Task: estimate the r²SCAN+rVV10 result for Im-3m Ir3Ge7(110) on P3121 Te(10-10).
Answer: shortest interatomic distance across the interface 2.55 angstrom and interface dipole Δ 0.284 eV

Q: What does r²SCAN+rVV10 give for Cu(111) [Fm-3m] deposited on Mo(111) [Im-3m]?
A: The interface separation energy is 3.36 J m-2, the shortest interatomic distance across the interface is 2.52 angstrom and the V_CPD is 0.866 eV.

Q: What does r²SCAN+rVV10 with HSE06 band edges give for Pnma MoO3(100) on Cmcm Gd3NbO7(100), fit 3 (remark: 4f levels left out)?
A: The hole barrier from MoO3 into Gd3NbO7 is -2.07 eV and the electron barrier from Gd3NbO7 into MoO3 is -3.13 eV.

Q: What does r²SCAN+rVV10 with HSE06 band edges give for LiPb(11-20) [R-3m]/MoS2(0001) [R3m] (remark: this method failed a lab check: a barrier's change between two metals on one substrate)?
A: The Schottky barrier to the conduction band is 0.352 eV and the Schottky barrier to the valence band is 1.06 eV.

Q: What does r²SCAN+rVV10 with HSE06 band edges give for the RbGeI3(100) [Pm-3m]/BaHfN2(001) [P4/nmm] heterojunction?
A: The hole barrier from RbGeI3 into BaHfN2 is -0.120 eV and the electron barrier from BaHfN2 into RbGeI3 is -1.90 eV.

Q: What does r²SCAN+rVV10 give for Au(111) [Fm-3m] deposited on La4Ti3O12(0001) [R-3] (remark: this method failed a lab check: work of separation)?
A: The interface separation energy is 0.739 J m-2.

Q: What does r²SCAN+rVV10 give for the BN/SnSe2 vdW heterojunction?
A: The binding energy per unit area is 14.4 meV Å⁻², the interfacial distance is 3.51 angstrom and the interface dipole Δ is -0.166 eV.

Task: estimate the a dielectric-dependent hybrid + spin-orbit coupling result for the β-Ga1.5Al0.5O3/β-AlGaO3 heterojunction, coherently strained to (010)-oriented β-Ga1.5Al0.5O3 (remark: this method failed a lab check: barrier for holes).
Answer: hole barrier from β-Ga1.5Al0.5O3 into β-AlGaO3 0.0611 eV

Task: estimate the r²SCAN with HSE06 band edges result for a Nb/InAs(110) Schottky contact (remark: this method failed a lab check: a barrier's change between two contacts on one III–V crystal; this method failed a lab check: a barrier's change between two nitrides or other such compounds on Si or Ge).
Answer: Schottky barrier to the conduction band -0.317 eV and Schottky barrier to the valence band 0.566 eV

Task: estimate the r²SCAN+rVV10 result for CsO(011) [Immm] deposited on SrTiO3(100) [Pm-3m], fit 2.
Answer: interface separation energy 0.454 J m-2, shortest interatomic distance across the interface 3.04 angstrom and interface dipole Δ -2.12 eV

Q: What does r²SCAN+rVV10 with HSE06 band edges give for Fm-3m BaS(100) on Pca21 ZrO2(100)?
A: The hole barrier from BaS into ZrO2 is 1.79 eV and the electron barrier from ZrO2 into BaS is -0.645 eV.

Task: estimate the r²SCAN+rVV10 result for PbS(100) [Fm-3m] deposited on InP(100) [F-43m].
Answer: interface separation energy 0.795 J m-2, shortest interatomic distance across the interface 2.76 angstrom and interface dipole Δ -0.544 eV

Q: What does r²SCAN+rVV10 give for MoSSe monolayer (Se side down) on a Td-MoTe2 electrode?
A: The unrelaxed work of separation W_sep is 0.273 J m-2, the vertical separation dz at the interface is 3.52 angstrom, the contact work function is 4.64 eV and the vacuum-level shift ΔE_vac upon sheet adsorption is 0.809 eV.

Task: estimate the r²SCAN+rVV10 result for the Ru(0001)–fluorite-structured CaF2(111) interface.
Answer: film–substrate separation 2.37 angstrom

Task: estimate the r²SCAN+rVV10 with HSE06 band edges result for the RbHoSe2(10-14) [R-3m]/Cu2O(110) [Pn-3m] heterojunction (remark: 4f levels left out).
Answer: hole barrier from RbHoSe2 into Cu2O -0.358 eV and electron barrier from Cu2O into RbHoSe2 0.254 eV

Task: estimate the r²SCAN+rVV10 result for Sn(100) [I4_1/amd] deposited on PrHg(100) [Pm-3m].
Answer: interface separation energy 2.19 J m-2, shortest interatomic distance across the interface 3.09 angstrom and V_CPD 0.962 eV